First-principles data

ordered Sn₀.₄Si₀.₃Ge₀.₃ (Cm) by DFT-LDA (remark: doubtful: it includes the strain energy of another functional's geometry) => energy of mixing ΔE_mix (reference states: Sn₂Si₃ and Sn₂Ge₃, both in space group C2/m) 8.307 meV per atom